First-principles data

crystal  space group  system  theory  remark  result
cubic Y<sub>2</sub>O<sub>3</sub>  Ia-3, no. 206  pair made of nitrogen incorporated on the oxygen sublattice and an yttrium-site vacancy, charge +1, C1 symmetry, atom: the defect's N, with 2 O and 2 Y as neighbours  r2SCAN meta-GGA  the defect has a further local mode, which wasn't calculated  highest local vibrational mode (LVM) frequency with only this atom allowed to move 832 cm⁻¹; middle principal Einstein frequency of the atom with the rest of the lattice held fixed 671 cm⁻¹; Einstein-oscillator wavenumber ν̃_E for one atom vibrating along its axis of smallest force constant in an otherwise rigid lattice 206 cm⁻¹
clean Au(100) surface after uptake of 5.9 H atoms/nm²  -  1.34 nm^2 surface supercell  r2SCAN+rVV10  -  pre-modification mean Bader charge of surface Au that becomes bonded to 1 added H -0.05 e; mean atoms-in-molecules (AIM) Bader charge after the modification for surface Au having 1 added H in its coordination shell 0.02 e; d<sub>bb</sub>(Au–Au), mean over intact back bonds, before modification, surface Au bonded to 1 added H 2.891 Å; mean bond distance from surface Au carrying 1 added H to its back-bonded Au neighbours, intact bonds, after modification 2.913 Å
SiF<sub>4</sub> at the mono-H-terminated Si(110) surface, one H per topmost Si  -  adsorbed as the whole molecule, 0.80 per square nanometre  r2SCAN+rVV10  -  Bader charge on the adsorbate (net, positive for electron loss) -0.03 e; adsorbate-induced shift of the vacuum level 0.02 eV
C on O's site near the interface of amorphous Al2O3 on β-Ga2O3(-201)  -  3.4 Å into β-Ga<sub>2</sub>O<sub>3</sub> from interface 1  HISS  one site in one model; a metastable level in HSE06; the same calculation in HSE06 missed its lab check  Fermi-level position of the +1/0 charge-state crossover above the β-Ga<sub>2</sub>O<sub>3</sub> VBM 3.88 eV; Fermi-level position of the 0/-1 charge-state crossover above the β-Ga<sub>2</sub>O<sub>3</sub> VBM 3.47 eV
HI adsorbed on (110)-oriented, Al/Ir-terminated IrAl after prior adsorption of 4.9 I atoms per nm²  -  cell cross-section 1.02 nm^2  rev-vdW-DF2  -  shortest adsorbate-to-substrate I–Ir bond distance 2.75 Å; length of the I–H bond in the adsorbed state 1.72 Å
solid Pr(C2H12B2N)3 (C2H12B2N has SMILES [BH3-][N+]([BH3-])(C)C)  -  chain structure, P21/c, Z = 4 (primitive cell)  rev-vdW-DF2  -  lowest optic mode frequency at the Brillouin-zone centre 24 cm⁻¹
Hf<sub>0.25</sub>Zr<sub>0.75</sub>O<sub>2</sub>:Mg (Pca2₁, 6.25% cation-site substitution, 3.12% of O sites vacant for charge balance)  -  zero external stress, random alloy modelled by one Zr<sub>23</sub>Hf<sub>7</sub>Mg<sub>2</sub>O<sub>62</sub> SQS  DFT-LDA  not checked against measurements  unit-cell edge length a 5.172 Å; lattice parameter b 5.012 Å; cell length c 5.040 Å
AlN (aluminum nitride)  -  pair made of carbon incorporated on the nitrogen sublattice and sulfur incorporated on the nitrogen sublattice, charge +1, spin 1/2, about Cs symmetry, nucleus: Al with 3 N at 1.87 to 1.89 Å and 1 C at 2.03 Å, 2.03 Å from the atom with the most spin  HSE06 hybrid DFT  the isotropic part lacks core polarization  ²⁷Al isotropic hyperfine coupling constant 46.0 MHz; b(²⁷Al) = (A<sub>∥</sub> − A<sub>iso</sub>)/2 15.5 MHz